First-principles data

Compound; Symmetry; Case; Functional; Result; expt.
ZnPtO2 (zinc platinum oxide); #131; temperature: 300; Boltzmann equation in PET-MAD, on a structure that the potential relaxed and DFT didn't; "average phonon thermal conductivity at 300 K from Boltzmann transport with an ML potential 30.22 W m-1 K-1; κph at 300 K along the most thermally conductive direction, from the BTE using a machine learning potential (MLP) 37.59 W m-1 K-1; MLIP-BTE phonon thermal conductivity at 300 K, minimised over all directions 15.47 W m-1 K-1; κL anisotropy (max/min) at 300 K from the phonon BTE with an ML potential 2.43; average lattice thermal conductivity without isotope scattering at 300 K from the Boltzmann transport equation with a machine-learned interatomic potential 31.58 W m-1 K-1; avg. phonon linewidth/frequency (300 K, BTE, ML potential) 0.48 %"; -
LaYB2O6; P-1; temperature: 300; Boltzmann equation in PET-MAD, on a structure that the potential relaxed and DFT didn't; "average phonon thermal conductivity at 300 K from Boltzmann transport with an ML potential 1.02 W m-1 K-1; κph at 300 K along the most thermally conductive direction, from the BTE using a machine learning potential (MLP) 1.19 W m-1 K-1; MLIP-BTE phonon thermal conductivity at 300 K, minimised over all directions 0.77 W m-1 K-1; κL anisotropy (max/min) at 300 K from the phonon BTE with an ML potential 1.55; average lattice thermal conductivity without isotope scattering at 300 K from the Boltzmann transport equation with a machine-learned interatomic potential 1.03 W m-1 K-1; avg. phonon linewidth/frequency (300 K, BTE, ML potential) 6.45 %"; -
rhombohedral LaAlO3; R-3c; temperature: 300, grain: 20; Boltzmann equation in PET-MAD, on a structure that the potential relaxed and DFT didn't; "average phonon thermal conductivity at 300 K from Boltzmann transport with an ML potential 11.82 W m-1 K-1; κph at 300 K along the most thermally conductive direction, from the BTE using a machine learning potential (MLP) 12.95 W m-1 K-1; MLIP-BTE phonon thermal conductivity at 300 K, minimised over all directions 11.25 W m-1 K-1; κL anisotropy (max/min) at 300 K from the phonon BTE with an ML potential 1.15; average lattice thermal conductivity without isotope scattering at 300 K from the Boltzmann transport equation with a machine-learned interatomic potential 11.83 W m-1 K-1; avg. phonon linewidth/frequency (300 K, BTE, ML potential) 2.06 %"; thermal conductivity 0.32 W/(cm K), or 32 W/(m K) (single crystal, substrate at superconducting YBCO bolometer operating temperature)
Gd2 O7 Si2; #12; temperature: 300; Boltzmann equation in PET-OMat, on a structure that the potential relaxed and DFT didn't; "average phonon thermal conductivity at 300 K from Boltzmann transport with an ML potential 6.32 W m-1 K-1; κph at 300 K along the most thermally conductive direction, from the BTE using a machine learning potential (MLP) 8.14 W m-1 K-1; MLIP-BTE phonon thermal conductivity at 300 K, minimised over all directions 4.75 W m-1 K-1; κL anisotropy (max/min) at 300 K from the phonon BTE with an ML potential 1.71; average lattice thermal conductivity without isotope scattering at 300 K from the Boltzmann transport equation with a machine-learned interatomic potential 6.36 W m-1 K-1; avg. phonon linewidth/frequency (300 K, BTE, ML potential) 2.18 %"; -
Ca2PtO4 (calcium platinum oxide); #55; temperature: 300; Boltzmann equation in PET-MAD, on a structure that the potential relaxed and DFT didn't; "average phonon thermal conductivity at 300 K from Boltzmann transport with an ML potential 16.03 W m-1 K-1; κph at 300 K along the most thermally conductive direction, from the BTE using a machine learning potential (MLP) 29.03 W m-1 K-1; MLIP-BTE phonon thermal conductivity at 300 K, minimised over all directions 7.79 W m-1 K-1; κL anisotropy (max/min) at 300 K from the phonon BTE with an ML potential 3.72; average lattice thermal conductivity without isotope scattering at 300 K from the Boltzmann transport equation with a machine-learned interatomic potential 16.20 W m-1 K-1; avg. phonon linewidth/frequency (300 K, BTE, ML potential) 1.20 %"; -
NaGaBiSb3 (sodium gallium bismuth antimonide); #62; temperature: 300; Boltzmann equation in PET-MAD, on a structure that the potential relaxed and DFT didn't; "average phonon thermal conductivity at 300 K from Boltzmann transport with an ML potential 0.91 W m-1 K-1; κph at 300 K along the most thermally conductive direction, from the BTE using a machine learning potential (MLP) 1.76 W m-1 K-1; MLIP-BTE phonon thermal conductivity at 300 K, minimised over all directions 0.48 W m-1 K-1; κL anisotropy (max/min) at 300 K from the phonon BTE with an ML potential 3.67; average lattice thermal conductivity without isotope scattering at 300 K from the Boltzmann transport equation with a machine-learned interatomic potential 0.92 W m-1 K-1; avg. phonon linewidth/frequency (300 K, BTE, ML potential) 2.91 %"; -
Al2BiSb (aluminum bismuth antimonide); #115; temperature: 300; Boltzmann equation in PET-MAD, on a structure that the potential relaxed and DFT didn't; "average phonon thermal conductivity at 300 K from Boltzmann transport with an ML potential 23.08 W m-1 K-1; κph at 300 K along the most thermally conductive direction, from the BTE using a machine learning potential (MLP) 24.30 W m-1 K-1; MLIP-BTE phonon thermal conductivity at 300 K, minimised over all directions 20.64 W m-1 K-1; κL anisotropy (max/min) at 300 K from the phonon BTE with an ML potential 1.18; average lattice thermal conductivity without isotope scattering at 300 K from the Boltzmann transport equation with a machine-learned interatomic potential 23.28 W m-1 K-1; avg. phonon linewidth/frequency (300 K, BTE, ML potential) 0.27 %"; -
LiGaSn2N4 (lithium gallium tin nitride); #121; temperature: 300; Boltzmann equation in PET-MAD, on a structure that the potential relaxed and DFT didn't; "average phonon thermal conductivity at 300 K from Boltzmann transport with an ML potential 45.81 W m-1 K-1; κph at 300 K along the most thermally conductive direction, from the BTE using a machine learning potential (MLP) 49.00 W m-1 K-1; MLIP-BTE phonon thermal conductivity at 300 K, minimised over all directions 39.45 W m-1 K-1; κL anisotropy (max/min) at 300 K from the phonon BTE with an ML potential 1.24; average lattice thermal conductivity without isotope scattering at 300 K from the Boltzmann transport equation with a machine-learned interatomic potential 53.06 W m-1 K-1; fractional contribution of the wave-like channel to κph at T = 300 K from the BTE using a machine-learning potential (MLP) 0.27 %"; -
LiNi3CoO8 (lithium nickel cobalt oxide); #166; temperature: 300; Boltzmann equation in PET-MAD, on a structure that the potential relaxed and DFT didn't; "average phonon thermal conductivity at 300 K from Boltzmann transport with an ML potential 24.37 W m-1 K-1; κph at 300 K along the most thermally conductive direction, from the BTE using a machine learning potential (MLP) 36.26 W m-1 K-1; MLIP-BTE phonon thermal conductivity at 300 K, minimised over all directions 0.60 W m-1 K-1; κL anisotropy (max/min) at 300 K from the phonon BTE with an ML potential 60.30; average lattice thermal conductivity without isotope scattering at 300 K from the Boltzmann transport equation with a machine-learned interatomic potential 24.90 W m-1 K-1; avg. phonon linewidth/frequency (300 K, BTE, ML potential) 2.03 %"; -
ZnGa2ZrN4 (zinc gallium zirconium nitride); #121; temperature: 300; Boltzmann equation in PET-MAD, on a structure that the potential relaxed and DFT didn't; "average phonon thermal conductivity at 300 K from Boltzmann transport with an ML potential 61.17 W m-1 K-1; κph at 300 K along the most thermally conductive direction, from the BTE using a machine learning potential (MLP) 62.43 W m-1 K-1; MLIP-BTE phonon thermal conductivity at 300 K, minimised over all directions 58.63 W m-1 K-1; κL anisotropy (max/min) at 300 K from the phonon BTE with an ML potential 1.06; average lattice thermal conductivity without isotope scattering at 300 K from the Boltzmann transport equation with a machine-learned interatomic potential 70.41 W m-1 K-1; avg. phonon linewidth/frequency (300 K, BTE, ML potential) 0.39 %"; -
LaMoN3 (lanthanum molybdenum nitride); #15; temperature: 300; Boltzmann equation in PET-MAD, on a structure that the potential relaxed and DFT didn't; "average phonon thermal conductivity at 300 K from Boltzmann transport with an ML potential 0.85 W m-1 K-1; κph at 300 K along the most thermally conductive direction, from the BTE using a machine learning potential (MLP) 1.14 W m-1 K-1; MLIP-BTE phonon thermal conductivity at 300 K, minimised over all directions 0.66 W m-1 K-1; κL anisotropy (max/min) at 300 K from the phonon BTE with an ML potential 1.72; average lattice thermal conductivity without isotope scattering at 300 K from the Boltzmann transport equation with a machine-learned interatomic potential 0.85 W m-1 K-1; avg. phonon linewidth/frequency (300 K, BTE, ML potential) 6.42 %"; -
La3 O3 Sb1; #163; temperature: 300; Boltzmann equation in PET-MAD, on a structure that the potential relaxed and DFT didn't; "average phonon thermal conductivity at 300 K from Boltzmann transport with an ML potential 2.48 W m-1 K-1; κph at 300 K along the most thermally conductive direction, from the BTE using a machine learning potential (MLP) 2.61 W m-1 K-1; MLIP-BTE phonon thermal conductivity at 300 K, minimised over all directions 2.21 W m-1 K-1; κL anisotropy (max/min) at 300 K from the phonon BTE with an ML potential 1.18; average lattice thermal conductivity without isotope scattering at 300 K from the Boltzmann transport equation with a machine-learned interatomic potential 2.48 W m-1 K-1; avg. phonon linewidth/frequency (300 K, BTE, ML potential) 2.14 %"; -
La2Hf2O7 (lanthanum hafnium oxide); #227; temperature: 300; Boltzmann equation in PET-OMat, on a structure that the potential relaxed and DFT didn't; "average phonon thermal conductivity at 300 K from Boltzmann transport with an ML potential 2.06 W m-1 K-1; κph at 300 K along the most thermally conductive direction, from the BTE using a machine learning potential (MLP) 2.06 W m-1 K-1; MLIP-BTE phonon thermal conductivity at 300 K, minimised over all directions 2.06 W m-1 K-1; κL anisotropy (max/min) at 300 K from the phonon BTE with an ML potential 1.00; average lattice thermal conductivity without isotope scattering at 300 K from the Boltzmann transport equation with a machine-learned interatomic potential 2.07 W m-1 K-1; avg. phonon linewidth/frequency (300 K, BTE, ML potential) 6.10 %"; -
F4 O2 Rb2 W1; #8; temperature: 300; Boltzmann equation in PET-MAD, on a structure that the potential relaxed and DFT didn't; "average phonon thermal conductivity at 300 K from Boltzmann transport with an ML potential 0.71 W m-1 K-1; κph at 300 K along the most thermally conductive direction, from the BTE using a machine learning potential (MLP) 0.75 W m-1 K-1; MLIP-BTE phonon thermal conductivity at 300 K, minimised over all directions 0.64 W m-1 K-1; κL anisotropy (max/min) at 300 K from the phonon BTE with an ML potential 1.17; average lattice thermal conductivity without isotope scattering at 300 K from the Boltzmann transport equation with a machine-learned interatomic potential 0.71 W m-1 K-1; avg. phonon linewidth/frequency (300 K, BTE, ML potential) 7.70 %"; -
Be4 P2 Se3 Si1; #119; temperature: 300; Boltzmann equation in PET-MAD, on a structure that the potential relaxed and DFT didn't; "average phonon thermal conductivity at 300 K from Boltzmann transport with an ML potential 59.68 W m-1 K-1; κph at 300 K along the most thermally conductive direction, from the BTE using a machine learning potential (MLP) 72.06 W m-1 K-1; MLIP-BTE phonon thermal conductivity at 300 K, minimised over all directions 34.94 W m-1 K-1; κL anisotropy (max/min) at 300 K from the phonon BTE with an ML potential 2.06; average lattice thermal conductivity without isotope scattering at 300 K from the Boltzmann transport equation with a machine-learned interatomic potential 82.28 W m-1 K-1; avg. phonon linewidth/frequency (300 K, BTE, ML potential) 0.22 %"; -
TlMg4V3O12 (thallium magnesium vanadium oxide); #122; temperature: 300; Boltzmann equation in PET-MAD, on a structure that the potential relaxed and DFT didn't; "average phonon thermal conductivity at 300 K from Boltzmann transport with an ML potential 1.93 W m-1 K-1; κph at 300 K along the most thermally conductive direction, from the BTE using a machine learning potential (MLP) 2.11 W m-1 K-1; MLIP-BTE phonon thermal conductivity at 300 K, minimised over all directions 1.57 W m-1 K-1; κL anisotropy (max/min) at 300 K from the phonon BTE with an ML potential 1.34; average lattice thermal conductivity without isotope scattering at 300 K from the Boltzmann transport equation with a machine-learned interatomic potential 1.93 W m-1 K-1; avg. phonon linewidth/frequency (300 K, BTE, ML potential) 3.74 %"; -
OsBe4Si (osmium beryllium silicide); #216; temperature: 300; Boltzmann equation in PET-MAD, on a structure that the potential relaxed and DFT didn't; "average phonon thermal conductivity at 300 K from Boltzmann transport with an ML potential 17.27 W m-1 K-1; κph at 300 K along the most thermally conductive direction, from the BTE using a machine learning potential (MLP) 17.27 W m-1 K-1; MLIP-BTE phonon thermal conductivity at 300 K, minimised over all directions 17.27 W m-1 K-1; κL anisotropy (max/min) at 300 K from the phonon BTE with an ML potential 1.00; average lattice thermal conductivity without isotope scattering at 300 K from the Boltzmann transport equation with a machine-learned interatomic potential 17.43 W m-1 K-1; avg. phonon linewidth/frequency (300 K, BTE, ML potential) 1.01 %"; -
NaAgBeAl2O5; R3m; temperature: 300; Boltzmann equation in PET-MAD, on a structure that the potential relaxed and DFT didn't; "average phonon thermal conductivity at 300 K from Boltzmann transport with an ML potential 30.25 W m-1 K-1; κph at 300 K along the most thermally conductive direction, from the BTE using a machine learning potential (MLP) 40.99 W m-1 K-1; MLIP-BTE phonon thermal conductivity at 300 K, minimised over all directions 8.76 W m-1 K-1; κL anisotropy (max/min) at 300 K from the phonon BTE with an ML potential 4.68; average lattice thermal conductivity without isotope scattering at 300 K from the Boltzmann transport equation with a machine-learned interatomic potential 31.12 W m-1 K-1; avg. phonon linewidth/frequency (300 K, BTE, ML potential) 0.79 %"; -
Tl2Zn3O4; C2/c; temperature: 300; Boltzmann equation in PET-MAD, on a structure that the potential relaxed and DFT didn't; "average phonon thermal conductivity at 300 K from Boltzmann transport with an ML potential 0.78 W m-1 K-1; κph at 300 K along the most thermally conductive direction, from the BTE using a machine learning potential (MLP) 1.05 W m-1 K-1; MLIP-BTE phonon thermal conductivity at 300 K, minimised over all directions 0.61 W m-1 K-1; κL anisotropy (max/min) at 300 K from the phonon BTE with an ML potential 1.73; average lattice thermal conductivity without isotope scattering at 300 K from the Boltzmann transport equation with a machine-learned interatomic potential 0.78 W m-1 K-1; avg. phonon linewidth/frequency (300 K, BTE, ML potential) 7.80 %"; -
MgTe (magnesium telluride); #216; temperature: 300; Boltzmann equation in PET-MAD, on a structure that the potential relaxed and DFT didn't; "average phonon thermal conductivity at 300 K from Boltzmann transport with an ML potential 17.16 W m-1 K-1; κph at 300 K along the most thermally conductive direction, from the BTE using a machine learning potential (MLP) 17.16 W m-1 K-1; MLIP-BTE phonon thermal conductivity at 300 K, minimised over all directions 17.16 W m-1 K-1; κL anisotropy (max/min) at 300 K from the phonon BTE with an ML potential 1.00; average lattice thermal conductivity without isotope scattering at 300 K from the Boltzmann transport equation with a machine-learned interatomic potential 18.00 W m-1 K-1; avg. phonon linewidth/frequency (300 K, BTE, ML potential) 0.87 %"; -
BeAl2Te4 (beryllium aluminum telluride); #38; temperature: 300; Boltzmann equation in PET-MAD, on a structure that the potential relaxed and DFT didn't; "average phonon thermal conductivity at 300 K from Boltzmann transport with an ML potential 4.32 W m-1 K-1; κph at 300 K along the most thermally conductive direction, from the BTE using a machine learning potential (MLP) 7.32 W m-1 K-1; MLIP-BTE phonon thermal conductivity at 300 K, minimised over all directions 2.23 W m-1 K-1; κL anisotropy (max/min) at 300 K from the phonon BTE with an ML potential 3.29; average lattice thermal conductivity without isotope scattering at 300 K from the Boltzmann transport equation with a machine-learned interatomic potential 4.49 W m-1 K-1; avg. phonon linewidth/frequency (300 K, BTE, ML potential) 1.30 %"; -
LuScPt2Sb2 (lutetium scandium platinum antimonide); #122; temperature: 300, grain: 50; Boltzmann equation in PET-MAD, on a structure that the potential relaxed and DFT didn't; "average phonon thermal conductivity at 300 K from Boltzmann transport with an ML potential 6.89 W m-1 K-1; κph at 300 K along the most thermally conductive direction, from the BTE using a machine learning potential (MLP) 6.92 W m-1 K-1; MLIP-BTE phonon thermal conductivity at 300 K, minimised over all directions 6.83 W m-1 K-1; κL anisotropy (max/min) at 300 K from the phonon BTE with an ML potential 1.01; average lattice thermal conductivity without isotope scattering at 300 K from the Boltzmann transport equation with a machine-learned interatomic potential 6.91 W m-1 K-1; avg. phonon linewidth/frequency (300 K, BTE, ML potential) 0.75 %"; -
ScAlO3 (scandium aluminum oxide); #62; temperature: 300; Boltzmann equation in PET-MAD, on a structure that the potential relaxed and DFT didn't; "average phonon thermal conductivity at 300 K from Boltzmann transport with an ML potential 11.88 W m-1 K-1; κph at 300 K along the most thermally conductive direction, from the BTE using a machine learning potential (MLP) 13.05 W m-1 K-1; MLIP-BTE phonon thermal conductivity at 300 K, minimised over all directions 11.11 W m-1 K-1; κL anisotropy (max/min) at 300 K from the phonon BTE with an ML potential 1.17; average lattice thermal conductivity without isotope scattering at 300 K from the Boltzmann transport equation with a machine-learned interatomic potential 11.89 W m-1 K-1; avg. phonon linewidth/frequency (300 K, BTE, ML potential) 1.16 %"; -
Ba1 Cs1 In2 O12 P3; #198; temperature: 300; Boltzmann equation in PET-MAD, on a structure that the potential relaxed and DFT didn't; "average phonon thermal conductivity at 300 K from Boltzmann transport with an ML potential 0.93 W m-1 K-1; κph at 300 K along the most thermally conductive direction, from the BTE using a machine learning potential (MLP) 0.93 W m-1 K-1; MLIP-BTE phonon thermal conductivity at 300 K, minimised over all directions 0.93 W m-1 K-1; κL anisotropy (max/min) at 300 K from the phonon BTE with an ML potential 1.00; average lattice thermal conductivity without isotope scattering at 300 K from the Boltzmann transport equation with a machine-learned interatomic potential 0.93 W m-1 K-1; avg. phonon linewidth/frequency (300 K, BTE, ML potential) 5.28 %"; -